Computed values

crystal & theory & conduction band step from the first layer to the second layer [eV] & valence band step from the second layer to the first layer [eV] & calculated bandgap of the first layer [eV] & calculated bandgap of the second layer [eV] \\
\hline
In0.5625Ga0.4375As0.0625Sb0.9375/In0.5Al0.5As0.3125Sb0.6875 on In0.125Al0.875Sb(001) & HSE06+SOC & 0.324 & 0.394 & 0.190 & 0.907 \\